Simulation summary

The reaction O-H* + AlCl3 → O-AlCl2* + HCl (first ligand exchange) on hydroxylated β-Ga2O3(010), with 5.8 terminal OH and 5.8 bridging OH per nm² (1.37 nm² cell) was studied in r2SCAN+rVV10, where its length of the newly formed Al-O bond in the product equals 1.73 Å.